{"formula": "orthorhombic Cs4AuBr3 (cesium gold bromide)", "sg": "No. 65", "xc": "r²SCAN", "remark": "doubtful", "harmonic mean of the directional hole effective masses [m_0]": 2.388}
{"formula": "orthorhombic TaV2C (tantalum vanadium carbide)", "sg": "No. 63", "xc": "LDA", "remark": "doubtful: it includes the strain energy of another functional's geometry", "E_form [eV/atom]": -0.4}
{"formula": "orthorhombic LaIr2B2 (lanthanum iridium boride)", "sg": "No. 70", "xc": "GGA-PBEsol", "D(E) averaged from about 0.2 eV below to about 0.2 eV above EF [states/eV per atom]": 0.434}
{"formula": "trigonal Rh-Al-Sn compound Rh2Al2Sn", "sg": "No. 164", "xc": "PET-OMat-S (machine-learned potential)", "E_form [eV/atom]": -0.6}
{"formula": "rhombohedral Zn3Be2Se3Te2", "sg": "No. 160", "xc": "GGA-PBEsol", "frequency of the lowest Γ-point optical mode (negative values denote imaginary frequencies) [cm^-1]": 36.78}
{"formula": "tetragonal Al3P2N", "sg": "No. 115", "xc": "GGA-PBEsol", "total (electronic + ionic) dielectric constant": 12}
{"formula": "B3N2P", "sg": "Imm2", "xc": "GGA-PBEsol", "polycrystalline transverse sound velocity [km/s]": 8.711, "Debye temperature (elastic) [K]": 1446}
{"formula": "tetragonal CuCd2GaSe4 (copper cadmium gallium selenide)", "sg": "No. 82", "case": "(110) plane strained biaxially by -3.6%, remaining dimensions unchanged", "xc": "SevenNet-l3i5 (machine-learned potential)", "remark": "without LO-TO splitting", "top zone-centre optical mode [cm^-1]": 248}